DFT results

LDA on r2SCAN+rVV10 geometries run on unsupported (010) thin film of polar orthorhombic HfO2 (space group Pmn21) with a thickness of 4 metal-atom layers, Miller indices referred to a 3.4 × 5.1 × 3.8 Å cell, clean surface (remark: not checked against measurements) finished: surface energy (mean of both faces) = 1.3 J/m², energy relative to the bulk monoclinic (P21/c) phase = 611.5 meV per cation, energy of the crystal that it was cut from relative to the bulk monoclinic (P21/c) phase = 101.0 meV per cation, magnitude of the difference between its faces' vacuum levels = 0.00 eV
PBEsol on r2SCAN+rVV10 geometries run on unsupported (100) nanosheet comprising 7 cationic layers of orthorhombic Pca21-Hf0.5Zr0.5O2, polar axis: c, ordering: alternate Hf and Zr planes, adsorbates: none (remark: not checked against measurements) finished: surface energy (mean of both faces) = 1.5 J/m², energy relative to the bulk monoclinic (P21/c) phase = 406.8 meV per cation, energy of the crystal that it was cut from relative to the bulk monoclinic (P21/c) phase = 55.2 meV per cation, vacuum level at the polarization's positive face minus that at its negative face = -0.22 eV
r2SCAN on r2SCAN+rVV10 geometries run on unsupported (010) nanosheet comprising 6 cationic layers of m-ZrO2 (P21/c), uncovered surfaces (remark: not checked against measurements) finished: surface energy (mean of both faces) = 1.4 J/m², energy relative to the bulk monoclinic (P21/c) phase = 386.9 meV per cation, magnitude of the difference between its faces' vacuum levels = 0.00 eV